Compound, Space group, Functional, Shear modulus [GPa], Young's modulus [GPa]
Cu3NiCr8S16, "R3m, No. 160", r2SCAN, 37, 97
pyrite-type RuSe2, -, r2SCAN, 103, 252